First-principles data

## bare Cu(111), reaction SiH2I2 → SiH2I* + I* at a full inhibitor layer of aniline (bound by aniline → C6H6N* + ½ H2; 5.4 per nm²), 1.48 nm² cell, gas at 10 Pa
transition-state theory on r2SCAN+rVV10 results
remark: not checked against measurements; from a constrained structure, not a true saddle; the final products' energy is unknown; with estimated vibrations
log10 of the site-normalised net rate (s⁻¹) at 250 °C, parallel reactions not considered: -29.1
log10 of the site-normalised net rate (s⁻¹) at 400 °C, parallel reactions not considered: -22.4
log10 of the site-normalised net rate (s⁻¹) at 550 °C, parallel reactions not considered: -18.1

## the gas-phase dissociative ionization e⁻ + CCl2I2 → CClI2⁺ + Cl + 2 e⁻
r2SCAN-D4//ωB97X-D3(BJ) results
thermochemical onset at 0 K: 10.23 eV